1. zincblende FeN: DFT (PBEsol) DOS within ~0.2 eV of EF 0.645 states/eV per atom, average band velocity magnitude at EF 3.713 10⁵ m/s